DFT results

* Hf₅Mn₃ (space group P4/mmm, no. 123): r2SCAN meta-GGA density 12.74 g/cm³, ⟨d_NN⟩ 2.691 Å, length of lattice vector a 3.188 Å, unit-cell parameter c 13.56 Å, avg. 1NN shell distance (Hf site) 3.031 Å
* Ni₃Zn₃Ga₂ (space group Pmmm, no. 47): PBEsol+SOC DOS near E_F (about ±0.2 eV) 0.450 states/eV per atom
* MoPd₂ (space group Immm, no. 71): r²SCAN-L formation enthalpy -0.06 eV/atom
* C3H3BrN2O3 (space group P21/m): MACE-MPA-0+D3(BJ) (machine-learned potential) formation enthalpy -0.27 eV/atom
* AgCu₂LaBi₂ (space group P3̄m1, no. 164): MACE-MPA-0 (machine-learned potential) formation enthalpy -0.22 eV/atom
* HfFe₄Al₈ (space group I4/mmm, no. 139), at 10 GPa: HSE06 hybrid DFT calculated energy gap 0.00 eV
* LiLa₂FeO₆ (space group R3̄, no. 148), +1.5% uniaxial strain along [0001], other dimensions held: WC (remark: not the ground state) largest local spin magnetic moment μ_spin 2.296 Bohr magnetons
* VMnFe₄ (space group F4̄3m, no. 216): BEEF-vdW (remark: doubtful) DOS near E_F (about ±0.2 eV) 0.836 states/eV per atom, spin polarisation in the vicinity of the Fermi level -17.62 %, largest local spin magnetic moment μ_spin 3.490 Bohr magnetons
* Ni3AgCu4In4 (space group P3m1): PET-OMat-S (machine-learned potential) lowest Γ-point phonon frequency excluding acoustic modes (imaginary reported as negative) 26.98 cm⁻¹
* SnSiO4 (space group P321): HSE06+BSE exciton binding energy (lowest direct state) 1.328 eV, energy of the first bright exciton 2.776 eV, index of refraction at 589 nm (excitons included) 1.678
* MnFeNi₄Ga₂ (space group P4/mmm, no. 123): HSE06 hybrid DFT (remark: doubtful: it relaxed to a cell whose proportions differ from the given one's by over 8%) DOS near E_F (about ±0.2 eV) 0.209 states/eV per atom, spin polarisation in the vicinity of the Fermi level 18.31 %, largest local spin magnetic moment μ_spin 4.098 Bohr magnetons
* phenanthrene (C₁₄H₁₀), at 1 GPa: SOGGA reciprocal of the direction-averaged inverse hole effective mass 1.950 m_e